PtCoSi4 [R-3m] by PET-OMat-S (machine-learned potential) => isotropic shear modulus μ (Hill approximation) 47.49 GPa, Young's modulus (Voigt–Reuss–Hill average) 129.9 GPa, C11 233.0 GPa, C12 124.8 GPa, C13 134.1 GPa, C33 217.9 GPa
In3AlGa2P3As3 [P31c] by MACE-MPA-0+D3(BJ) (machine-learned potential) => isotropic shear modulus μ (Hill approximation) 28.48 GPa, Young's modulus (Voigt–Reuss–Hill average) 74.85 GPa, maximum zone-centre vibrational frequency of the computational cell 365.8 cm⁻¹, energy per atom referenced to the P31m-ordered phase with 67% unlike pairs -0.090 meV per atom
PbMgSeTe [R3m] by MACE-MPA-0 (machine-learned potential) => isotropic shear modulus μ (Hill approximation) 21.26 GPa, Young's modulus (Voigt–Reuss–Hill average) 54.60 GPa, C11 69.12 GPa, C12 29.22 GPa, C13 29.98 GPa, C33 62.96 GPa
WMoN2 [P3m1] by PET-OMat-S (machine-learned potential) => isotropic shear modulus μ (Hill approximation) 205.7 GPa, Young's modulus (Voigt–Reuss–Hill average) 520.0 GPa, C11 618.3 GPa, C12 250.6 GPa, C13 209.1 GPa, C33 734.8 GPa
La2Au2GePb [P3m1] by PET-MAD-S 1.6 (machine-learned potential) => isotropic shear modulus μ (Hill approximation) 25.15 GPa, Young's modulus (Voigt–Reuss–Hill average) 67.07 GPa, C11 114.4 GPa, C12 63.49 GPa, C13 54.87 GPa, C33 65.20 GPa
MgCd3S2Te2 [P3m1] by PET-OMAD-S (machine-learned potential) => isotropic shear modulus μ (Hill approximation) 14.65 GPa, Young's modulus (Voigt–Reuss–Hill average) 39.87 GPa, C11 66.93 GPa, C12 39.70 GPa, C13 34.95 GPa, C33 77.01 GPa
Ni2Mo [P6_3/mmc] by EAM (force field) => isotropic shear modulus μ (Hill approximation) 59.87 GPa, Young's modulus (Voigt–Reuss–Hill average) 159.3 GPa, C11 251.4 GPa, C12 113.7 GPa, C13 106.6 GPa, C33 252.3 GPa
Ti2SiGe [Immm] by PET-OMAD-S (machine-learned potential) => isotropic shear modulus μ (Hill approximation) 42.96 GPa, Young's modulus (Voigt–Reuss–Hill average) 115.8 GPa, VRH Poisson's ratio 0.348, vL (polycrystal) 5.792 km s⁻¹, aggregate shear-wave velocity VS 2.793 km s⁻¹, Debye temperature from elastic constants 380.6 K